Sr2CN2F2 [No. 194] by r2SCAN+rVV10 -> formation enthalpy -2.40 eV/atom
AlGeAsO6 [Pmn21] by r2SCAN+rVV10 -> calculated lowest direct bandgap 2.10 eV